Computed values

compound	symmetry	case	theory	result
Cd₂STe	P4/mmm	-	r2SCAN	density 6.543 g/cm³; mean distance to the nearest neighbour 2.890 Å; lattice constant a 4.109 Å; lattice constant c 5.779 Å; mean distance from the Cd site to its 6 nearest neighbours 2.900 Å
Al2Cu	P-3m1	-1% biaxial strain in the (0001) plane	LDA	density of states within about 0.2 eV of the Fermi level 0.212 states/eV per atom; mean Fermi velocity 10.95 10⁵ m/s; energy relative to the unstrained cell 1.729 meV/atom; mean in-plane stress, positive in tension -2.035 GPa
Mo₅W₃N₈	P-6m2	-	PET-OMAD-S (machine-learned potential)	shear modulus (Hill average) 182.3 GPa; Young's modulus (Hill average) 466.6 GPa; elastic constant C11 545.2 GPa; elastic constant C12 236.5 GPa; elastic constant C13 242.1 GPa; elastic constant C33 664.2 GPa
AlH₃	R-3c	ε_biax = -2.4% in the (0001) plane, all other strains zero	PBEsol	energy relative to the unstrained cell 3.269 meV/atom; mean in-plane stress, positive in tension -2.297 GPa